{"compound": "rhombohedral In2CTe", "space_group": "R3m, No. 160", "system": "(11-20)-oriented surface, film thickness 8.0 Å", "method": "PBE+D4", "remark": "doubtful: it includes the strain energy of another functional's geometry", "specific surface energy [J/m²]": 0.65}
{"compound": "hexagonal ordered Sn0.5Ge0.5", "space_group": "P63mc, No. 186", "system": "(11-20)-oriented surface, H-terminated 4.3 Å slab", "method": "PBE+D3(BJ)", "electron affinity χ [eV]": 2.92}
{"compound": "orthorhombic MoW2Si6", "space_group": "Fmmm, No. 69", "system": "Zr substituting for W (Zr_W), 1 out of 6", "method": "DFT-PBE", "DOS within ~0.4 eV of EF [states/eV per atom]": 0.214}
{"compound": "rhombohedral SnPbSTe", "space_group": "R3m, No. 160", "method": "MACE-MPA-0 (machine-learned potential)", "lowest zone-center optical phonon frequency (negative if imaginary) [cm-1]": 47.25}
{"compound": "trigonal ordered PbCl0.5I1.5", "space_group": "P3m1, No. 156", "system": "neutral interstitial H (H_i), cell size N_atoms = 36", "method": "PBE+D3(BJ)", "maximum host-atom displacement [Å]": 0.258}
{"compound": "monoclinic SnGe5", "space_group": "C2/m, No. 12", "system": "(100)-oriented surface, H-terminated 12.5 Å slab", "method": "DFT-PBE", "computed min. direct gap [eV]": 0.229}
{"compound": "tetragonal Al3Ag2Ni", "space_group": "P4/mmm, No. 123", "system": "(110)-oriented surface, film thickness 6.3 Å", "method": "DFT-PBE", "DOS within ~0.2 eV of EF [states/eV per atom]": 0.355}
{"compound": "monoclinic ordered Ge0.5Si0.5O2", "space_group": "P21/c, No. 14", "system": "(001)-oriented surface, film thickness 9.4 Å", "method": "DFT-PBE", "specific surface energy [J/m²]": 1.39}
{"compound": "AsTaO4", "space_group": "Pnna", "method": "DFT (LDA)", "computed E_gap [eV]": 2.69}
{"compound": "orthorhombic Mo2NbTi", "space_group": "Imm2, No. 44", "system": "(010)-oriented surface, film thickness 4.4 Å", "method": "r2SCAN+rVV10", "DOS within ~0.2 eV of EF [states/eV per atom]": 1.222}
{"compound": "trigonal In2AlSc3N6", "space_group": "P31m, No. 157", "system": "neutral antisite Al on the In sublattice (Al_In), cell size N_atoms = 36", "method": "DFT-HSE06", "computed widest gap in the density of states around EF [eV]": 2.790, "computed gap between the highest occupied and lowest unoccupied levels [eV]": 2.790}
{"compound": "triclinic Fe2SbAsS2", "space_group": "P-1, No. 2", "system": "(010)-oriented surface, film thickness 16.1 Å", "method": "DFT-PBEsol", "remark": "doubtful", "work function φ [eV]": 4.65}
{"compound": "orthorhombic MgSiN2", "space_group": "Pna21", "system": "(100) surface, 5.3 Å film", "method": "PET-OMAD-S (machine-learned potential)", "specific surface energy [J/m²]": 1.83}
{"compound": "triclinic ordered Rb0.5K0.5HInBP2O9", "space_group": "P1, No. 1", "method": "PBEsol+D3(BJ)", "energy of mixing ΔE_mix (reference states: KHInBP2O9 and RbHInBP2O9, both in space group P-1) [meV/atom]": 0.786}
{"compound": "Si5Ge3Sn2", "space_group": "Cm", "system": "P substituting for Si (site 4 of 5), 1 in 15", "method": "DFT-PBE", "remark": "doubtful", "M_tot per cell [Bohr magnetons]": 0.343, "highest spin magnetic moment among all atomic sites [Bohr magnetons]": 0.020}
{"compound": "orthorhombic WTe2 (tungsten ditelluride)", "space_group": "Pmn21, No. 31", "system": "sheet, thickness of 2 layers", "method": "PBE+D3(BJ)", "⟨dNN⟩ [Å]": 2.747, "separation of the outermost nuclei along the surface normal [Å]": 11.07, "average spacing between adjacent layers [Å]": 6.883}
{"compound": "rock-salt silver chloride", "method": "DFT-PBEsol", "computed E_gap [eV]": 0.72, "experiment": "band gap 3.25 eV (NaCl structure, indirect, at low temperature)"}
{"compound": "orthorhombic NaOH (sodium hydroxide)", "space_group": "Pbcm, No. 57", "system": "neutral O vacancy defect (Vac_O), 24-atom supercell, referenced to the pure elements", "method": "DFT-r2SCAN", "remark": "doubtful: it includes the strain energy of another functional's geometry", "formation enthalpy [eV]": 3.98}
{"compound": "CsCdBr3", "space_group": "P63/mmc", "system": "(10-10) surface, 19.8 Å film", "method": "DFT-PBEsol", "IP [eV]": 5.75}
{"compound": "monoclinic HfSSe", "space_group": "P21/m, No. 11", "method": "PBE+D3(BJ)", "average spacing between adjacent layers [Å]": 5.956}
{"compound": "B20 cobalt monogermanide", "system": "(001)-oriented surface, film thickness 4.6 Å", "method": "DFT-PBE", "work function φ [eV]": 4.53}
{"compound": "trigonal WZrS2Se2", "space_group": "P3m1, No. 156", "system": "Cl substituting for S (Cl_S) (next to 3 Zr), 12.5% Cl doping", "method": "LAK", "remark": "doubtful", "DOS within ~0.4 eV of EF [states/eV per atom]": 0.270}
{"compound": "cubic AuLi3", "space_group": "Fm-3m, No. 225", "system": "Ga substituting for Li (Ga_Li) (next to 8 Li), 1 out of 24", "method": "DFT-PBEsol", "DOS within ~0.4 eV of EF [states/eV per atom]": 0.331}
{"compound": "GeIn2Te4", "system": "neutral In vacancy defect (Vac_In) in a sheet, cell size N_atoms = 28", "method": "DFT-PBEsol", "remark": "doubtful", "work function φ [eV]": 5.16}
{"compound": "TiTaGe2", "space_group": "Amm2", "system": "(010) surface, 6.0 Å film", "method": "DFT-PBEsol", "work function φ [eV]": 3.89}
{"compound": "trigonal MoNbN2", "space_group": "P-3m1, No. 164", "system": "Mn substituting for Mo (Mn_Mo), 1 out of 8", "method": "DFT-PBEsol", "a [Å]": 2.926, "lattice parameter c [Å]": 10.91, "average distance from the dopant site to its 6 nearest neighbors [Å]": 2.207, "change in average atomic volume [%]": -0.304}
{"compound": "trigonal ordered Ge0.875Si0.125", "space_group": "P3m1, No. 156", "method": "DFT-PBE", "a [Å]": 4.045, "lattice parameter c [Å]": 13.24}
{"compound": "orthorhombic Co2Fe", "space_group": "Cmcm, No. 63", "method": "DFT-r2SCAN", "total magnetic moment per atom [μB/atom]": 2.06}
{"compound": "WO3", "space_group": "Pm-3m", "system": "neutral O vacancy, 32-atom cell", "method": "DFT (LDA)", "mean radial shift ⟨Δr⟩ of the defect's first neighbours (negative if inward) [Å]": 0.097, "maximum host-atom displacement [Å]": 0.097}
{"compound": "B2 CuPd", "space_group": "Pm-3m, No. 221", "system": "neutral antisite Pd on the Cu sublattice (Pd_Cu), cell size N_atoms = 32", "method": "DFT-r2SCAN", "mean radial shift ⟨Δr⟩ of the defect's first neighbours (negative if inward) [Å]": 0.059, "maximum host-atom displacement [Å]": 0.059}
{"compound": "monoclinic ordered PtGe0.25Si0.75", "space_group": "P21/m, No. 11", "method": "TPSS", "DOS within ~0.4 eV of EF [states/eV per atom]": 0.263}
{"compound": "monoclinic InRbBr4", "space_group": "P21/c, No. 14", "system": "(010)-oriented surface, film thickness 3.6 Å", "method": "DFT-r2SCAN", "remark": "doubtful: it includes the strain energy of another functional's geometry", "specific surface energy [J/m²]": 0.18}